First-principles data

Y2Co4Si3P [P4mm, #99], -1% uniaxial strain along [110] / PBEsol / volume: 14 A^3/atom
Ag2HfSO6 [Fm-3m], at 7.5 GPa / r2SCANh / calculated energy band gap: 3.7 eV
AuAg4In [Cmmm, #65] / r²SCAN / bulk modulus K: 103 GPa
BaAg2GeSe3S [Cm], -0.75% biaxial strain in the (010) plane / r²SCAN / ΔE vs. the undeformed cell: 0.731 meV/atom / mean in-plane stress σ_∥ (positive = tensile): -0.547 GPa
Sc3AsSeS [Imm2, #44], -1.5% biaxial strain in the (001) plane / SevenNet-0 (machine-learned potential) / volume: 19 A^3/atom
CdGa2GeAs4 [I-42m, #121], on the lattice of CdGa2SnAs4 / r²SCAN / Hill-averaged shear modulus G_H: 36.06 GPa / Young's modulus E in the Hill approximation: 87.10 GPa / C11: 84.32 GPa / C12: 34.65 GPa / C13: 31.45 GPa / C33: 83.56 GPa
Hf3Ta4TiSi4 [Amm2, #38], -1% biaxial strain in the (001) plane / PBEsol / DOS near E_F (about ±0.4 eV): 0.534 states/eV per atom / ΔE vs. the undeformed cell: 3.943 meV/atom / mean in-plane stress σ_∥ (positive = tensile): -3.932 GPa
InGa2Al3As6 [P3m1, #156], -1.6% uniaxial strain along [11-20] / PBEsol / CBM effective mass: 0.06 mₑ